{"formula": "single In adatom at a type-A step edge (square microfacet) of Al(111)", "xc": "transition-state theory on RPBE with r²SCAN+rVV10's prefactor", "remark": "the same calculation in r2SCAN+rVV10 missed its lab check on barriers; only a scale, as the barrier is under 3 kT", "terrace hopping rate per path at 25 °C [s⁻¹]": 4.3e+11, "terrace hopping rate per path at 100 °C [s⁻¹]": 5e+11, "terrace hopping rate per path at 250 °C [s⁻¹]": 6.1e+11, "terrace hopping rate per path at 400 °C [s⁻¹]": 6.7e+11}
{"formula": "single Fe adatom at a type-A step edge (square microfacet) of Ir(111)", "xc": "transition-state theory on RPBE with r²SCAN+rVV10's prefactor", "remark": "the same calculation in r2SCAN+rVV10 missed its lab check on barriers", "terrace hopping rate per path at 25 °C [s⁻¹]": 2.8e+08, "terrace hopping rate per path at 100 °C [s⁻¹]": 1.8e+09, "terrace hopping rate per path at 250 °C [s⁻¹]": 1.5e+10, "terrace hopping rate per path at 400 °C [s⁻¹]": 5e+10}
{"formula": "individual Ag adatom at the Au(111) B-step with triangular microfacets", "xc": "transition-state theory on RPBE with r²SCAN+rVV10's prefactor", "remark": "the same calculation in r2SCAN+rVV10 missed its lab check on barriers; only a scale, as the barrier is under 3 kT", "terrace hopping rate per path at 25 °C [s⁻¹]": 9.7e+10, "terrace hopping rate per path at 100 °C [s⁻¹]": 1.6e+11, "terrace hopping rate per path at 250 °C [s⁻¹]": 3e+11, "terrace hopping rate per path at 400 °C [s⁻¹]": 4.2e+11}
{"formula": "single Bi adatom at a type-A step edge (square microfacet) of Pd(111)", "xc": "transition-state theory on r²SCAN+rVV10 with PBEsol's prefactor", "remark": "this method missed its lab check on barriers; the slab's magnetism may be an artefact; only a scale, as the barrier is under 3 kT", "terrace hopping rate per path at 250 °C [s⁻¹]": 1.4e+11, "terrace hopping rate per path at 400 °C [s⁻¹]": 2.3e+11}
{"formula": "individual Pt adatom at the Mg(0001) B-step with triangular microfacets", "xc": "transition-state theory on RPBE with r²SCAN+rVV10's prefactor", "remark": "the same calculation in r2SCAN+rVV10 missed its lab check on barriers; the adatom is metastable, as it's lower once it enters or rearranges the surface; the prefactor is assumed, and may be tenfold off", "terrace hopping rate per path at 25 °C [s⁻¹]": 2e+09, "terrace hopping rate per path at 100 °C [s⁻¹]": 7.9e+09, "terrace hopping rate per path at 250 °C [s⁻¹]": 3.8e+10, "terrace hopping rate per path at 400 °C [s⁻¹]": 9.2e+10}
{"formula": "In monomer at a close-packed step on W(110)", "xc": "transition-state theory on RPBE with r²SCAN+rVV10's prefactor", "remark": "the same calculation in r2SCAN+rVV10 missed its lab check on barriers; only a scale, as the barrier is under 3 kT", "terrace hopping rate per path at 400 °C [s⁻¹]": 1.4e+11}
{"formula": "a single Zn adatom at an A step (with a square microfacet) of Rh(111)", "xc": "transition-state theory on PBEsol", "remark": "the same calculation in r2SCAN+rVV10 missed its lab check on barriers", "terrace hopping rate per path at 25 °C [s⁻¹]": 2.4e+10, "terrace hopping rate per path at 100 °C [s⁻¹]": 5.9e+10}
{"formula": "Nb monomer at a close-packed step on Cu(100)", "xc": "transition-state theory on RPBE with r²SCAN+rVV10's prefactor", "remark": "the same calculation in r2SCAN+rVV10 missed its lab check on barriers; the adatom is metastable, as it's lower once it enters or rearranges the surface; functionals disagree on its spin", "terrace hopping rate per path at 25 °C [s⁻¹]": 2000, "terrace hopping rate per path at 100 °C [s⁻¹]": 140000, "terrace hopping rate per path at 250 °C [s⁻¹]": 1.7e+07, "terrace hopping rate per path at 400 °C [s⁻¹]": 2.5e+08}
{"formula": "individual Rh adatom at the Hf(0001) B-step with triangular microfacets", "xc": "transition-state theory on RPBE with PBEsol's prefactor", "remark": "the same calculation in r2SCAN+rVV10 missed its lab check on barriers", "terrace hopping rate per path at 25 °C [s⁻¹]": 5e+07, "terrace hopping rate per path at 100 °C [s⁻¹]": 4.5e+08, "terrace hopping rate per path at 250 °C [s⁻¹]": 5.6e+09, "terrace hopping rate per path at 400 °C [s⁻¹]": 2.3e+10}
{"formula": "single Mg adatom at a type-A step edge (square microfacet) of Ti(0001)", "xc": "transition-state theory on r²SCAN+rVV10 with PBEsol's prefactor", "remark": "this method missed its lab check on barriers", "terrace hopping rate per path at 25 °C [s⁻¹]": 1.2e+08, "terrace hopping rate per path at 100 °C [s⁻¹]": 9.4e+08, "terrace hopping rate per path at 250 °C [s⁻¹]": 9.8e+09, "terrace hopping rate per path at 400 °C [s⁻¹]": 3.6e+10}
{"formula": "individual Pd adatom at the Ru(0001) B-step with triangular microfacets", "xc": "transition-state theory on PBEsol", "remark": "the same calculation in r2SCAN+rVV10 missed its lab check on barriers", "terrace hopping rate per path at 25 °C [s⁻¹]": 6e+08, "terrace hopping rate per path at 100 °C [s⁻¹]": 3.1e+09, "terrace hopping rate per path at 250 °C [s⁻¹]": 2e+10, "terrace hopping rate per path at 400 °C [s⁻¹]": 5.6e+10}
{"formula": "Zr/Zr(0001), single adatom at a B-type step", "xc": "transition-state theory on r²SCAN+rVV10 with PBEsol's prefactor", "remark": "this method missed its lab check on barriers; the slab's magnetism may be an artefact; only a scale, as the barrier is under 3 kT", "terrace hopping rate per path at 25 °C [s⁻¹]": 1e+12, "terrace hopping rate per path at 100 °C [s⁻¹]": 1e+12, "terrace hopping rate per path at 250 °C [s⁻¹]": 1.1e+12, "terrace hopping rate per path at 400 °C [s⁻¹]": 1.1e+12}
{"formula": "single Sb adatom at a type-A step edge (square microfacet) of Re(0001)", "xc": "transition-state theory on RPBE with r²SCAN+rVV10's prefactor", "remark": "the same calculation in r2SCAN+rVV10 missed its lab check on barriers; only a scale, as the barrier is under 3 kT", "terrace hopping rate per path at 25 °C [s⁻¹]": 8.4e+10, "terrace hopping rate per path at 100 °C [s⁻¹]": 1.5e+11, "terrace hopping rate per path at 250 °C [s⁻¹]": 2.7e+11, "terrace hopping rate per path at 400 °C [s⁻¹]": 3.8e+11}
{"formula": "individual Ta adatom at the Zn(0001) B-step with triangular microfacets", "xc": "transition-state theory on r²SCAN+rVV10", "remark": "this method missed its lab check on barriers; the prefactor is assumed, and may be tenfold off", "terrace hopping rate per path at 25 °C [s⁻¹]": 1.8e-06, "terrace hopping rate per path at 100 °C [s⁻¹]": 0.012, "terrace hopping rate per path at 250 °C [s⁻¹]": 300, "terrace hopping rate per path at 400 °C [s⁻¹]": 87000}
{"formula": "Ir monomer at a close-packed step on Nb(110)", "xc": "transition-state theory on RPBE with PBEsol's prefactor", "remark": "the same calculation in r2SCAN+rVV10 missed its lab check on barriers; the adatom is metastable, as it's lower once it enters or rearranges the surface; the slab's magnetism may be an artefact", "terrace hopping rate per path at 25 °C [s⁻¹]": 860, "terrace hopping rate per path at 100 °C [s⁻¹]": 59000, "terrace hopping rate per path at 250 °C [s⁻¹]": 7.3e+06, "terrace hopping rate per path at 400 °C [s⁻¹]": 1e+08}